reidite (ZrSiO<sub>4</sub>) in No. 88, Zn<sub>Si</sub>, 1-in-8 replacement | DFT-r2SCAN | unit-cell parameter a: 4.777 Å | cell length c: 10.54 Å | average distance from the dopant site to its 4 nearest neighbors: 1.886 Å | volumetric strain based on volume per atom: 1.700 %